Calculated properties

Formula, System, Functional, Remark, ¹¹⁵In quadrupolar coupling constant C_Q [MHz], EFG asymmetry parameter η
amorphous InGaZnO4, "In atom (with a share of the trapped electrons; neighbours O at 2.14 and 2.33 Å; nearest metal Zn at 3.24 Å; 2.86 Å from the defect) at interstitial H (charge -1; as a hydroxyl; nearest metals Ga at 2.3 Å, In at 2.8 Å, In at 2.9 Å, In at 3.2 Å and In at 3.3 Å)", HSE06 on r²SCAN geometries, "such values missed their lab check, which had only other elements; a learned potential made the glass; it may ionize in a larger cell; metals trap two of the electrons, and in HSE06 such forms are almost never as stable as charge +1", -377, 0.76